crystal & system & functional & remark & result \\
\hline
Co(0001) (clean surface) & O atom (bonded to H and O) of intact adsorbed H2O2, coverage 1.19 per nm² & RPBE ΔSCF on r2SCAN+rVV10 geometries & not checked against measurements; at best metastable, as a reacted form is lower & vacuum-referenced O 1s binding-energy shift ΔE$_b$ (adsorbate-free work function φ added) from O attached to H and O in gaseous H$_2$O$_2$ -4.46 eV \\
amorphous HfO$_2$/amorphous In$_2$O$_3$ heterostructure & O atom (bonded to 1 H at 1.01 Å and 3 In at 2.18 to 2.28 Å; bonded to the added H; 3.8 Å into the amorphous In2O3 from the interface) at an In vacancy with added 3 H (charge 0; 3.4 Å into the amorphous In2O3 from the interface) in a stack & r2SCAN ΔSCF on HSE06 geometries & atoms' shifts narrowly missed their lab check; one small model of the interface; includes a wider rearrangement of the stack & ΔE$_B$(O 1s) referenced to the average line position inside the a-In$_2$O$_3$ layer without the defect 1.04 eV \\